DFT (r2SCAN) predicts that an O atom (bonded to 3 In and 1 Ga; 3.76 Å from the defect) at an O vacancy (charge 0; the missing O was bonded to 2 In and 1 Ga; nearest metals Ga at 1.5 Å, In at 1.8 Å, In at 2.4 Å, Zn at 3.2 Å and Zn at 3.2 Å) in a-InGaZnO4 obtained at a quenching rate of 3 K ps⁻¹ (remark: such values missed their lab check; a learned potential made the glass) has a C_Q(¹⁷O) of -2.50 MHz and a quadrupolar asymmetry parameter η_Q of 0.31.